With PBEsol, we obtain for tetragonal hafnium oxide (at 8 GPa) a hole effective mass (harmonic mean over directions) of 1.008 mₑ. With r²SCAN, we obtain for Sn2Ge5Si5 in P1 (remark: doubtful: the gap is so narrow that the bands may be inverted) a hole effective mass (harmonic mean over directions) of 0.113 mₑ. Calculations on Ga2BP3 in P3m1 with SCAN yield a hole effective mass (harmonic mean over directions) of 0.247 mₑ. With PBE, we obtain for MgLiP in Pnma a hole effective mass (harmonic mean over directions) of 0.333 mₑ, a Hill-averaged shear modulus GH of 38.90 GPa, a Young's modulus E in the Hill approximation of 95.52 GPa, an isotropic Poisson ratio (VRH) of 0.228 and a polycrystalline longitudinal elastic wave velocity vl of 7.132 km/s. Calculations on BaPb2As2O8 in P1 (+2% biaxial strain in the (010) plane) with PBE yield a hole effective mass (harmonic mean over directions) of 1.762 mₑ, an E(ε) − E(0) of 3.156 meV per atom and a mean biaxial stress (tension positive) of 1.459 GPa. Calculations on Si2GeN4 in P21/m (+3.6% shear strain between [100] and [010]) with WC yield a hole effective mass (harmonic mean over directions) of 1.080 mₑ. With PBE+D3(BJ), we obtain for SnCdO2 in P4mm a hole effective mass (harmonic mean over directions) of 0.745 mₑ. With optB88-vdW, we obtain for Ga3Al3NAs5 in Pmm2 (-1.6% biaxial strain in the (001) plane) a hole effective mass (harmonic mean over directions) of 0.134 mₑ. Calculations on SnSiGeO6 in P1 (-4.5% biaxial strain in the (001) plane, other dimensions held) with r²SCAN+rVV10 (remark: doubtful) yield a hole effective mass (harmonic mean over directions) of 4.547 mₑ. With WC, we obtain for tetragonal barium peroxide in I4/mmm (-1% uniaxial strain along [100]) a hole effective mass (harmonic mean over directions) of 2.982 mₑ, an E(ε) − E(0) of 0.578 meV per atom and a uniaxial tensile stress (negative in compression) of -1.025 GPa. With r²SCAN, we obtain for Ba2BiSbO6 in Fm-3m (+2.4% biaxial strain in the (001) plane) a hole effective mass (harmonic mean over directions) of 0.613 mₑ, an E(ε) − E(0) of 14.85 meV per atom and a mean biaxial stress (tension positive) of 6.237 GPa. Calculations on ScInN2 in Cm (-3.6% uniaxial strain along [100], other dimensions held) with PBEsol yield a hole effective mass (harmonic mean over directions) of 0.900 mₑ and a uniaxial tensile stress (negative in compression) of -14.15 GPa. With PBEsol, we obtain for YSc2In2N5 in R-3m (+0.8% biaxial strain in the (0001) plane) a hole effective mass (harmonic mean over directions) of 0.414 mₑ, an E(ε) − E(0) of 1.894 meV per atom and a mean biaxial stress (tension positive) of 3.245 GPa. With PBEsol, we obtain for BaFCl in P4/nmm (+1.5% biaxial strain in the (001) plane) a hole effective mass (harmonic mean over directions) of 1.415 mₑ, an E(ε) − E(0) of 1.574 meV per atom and a mean biaxial stress (tension positive) of 0.853 GPa. With r²SCAN, we obtain for ScCu2AlO4 in P-3m1 (remark: doubtful) a hole effective mass (harmonic mean over directions) of 1.377 mₑ. Calculations on lead scandium tantalate (Pb2ScTaO6) in P4/mmm with PBEsol (remark: doubtful) yield a hole effective mass (harmonic mean over directions) of 0.471 mₑ.